Simulation summary

PBEsol+SOC predicts that Rh2Pt(101) (I4/mmm) (10.5 Å slab) has an electronic density of states near the Fermi level (within about 0.2 eV) of 1.590 states/eV per atom.
DFT (LDA) predicts that Sr2Pd2Ga (Immm) has an electronic density of states near the Fermi level (within about 0.2 eV) of 0.530 states/eV per atom.
hybrid DFT (HSE06) predicts that the (10-10) surface of WRh5 (P-62m) (4.1 Å film) has an electronic density of states near the Fermi level (within about 0.2 eV) of 0.689 states/eV per atom.
r2SCAN-L predicts that Cu8Al (I4/mmm) has an electronic density of states near the Fermi level (within about 0.2 eV) of 0.323 states/eV per atom.